We ran BLYP on CuTi2Bi3 in P-4m2 and found that its density of states within about 0.4 eV of the Fermi energy is 0.790 states/eV per atom.

When P replacing Sn in GeSi5C5Sn in Pm (site fraction 1/4) is calculated with DFT-r2SCAN, the substitution energy E_sub is -0.71 eV.